First-principles data

compound, space group, functional, remark, ΔEf [eV per atom]
tetragonal PdNi2Ga, P4/mmm, PBEsol, -, -0.34
MgInSc2Ni, Cmcm, PBEsol, -, -0.36
W2ZnS4, Fd-3m, HSE06, -, -0.33
In4RhCu, I422, MS-B86bl, doubtful: it includes the strain energy of another functional's geometry, -0.21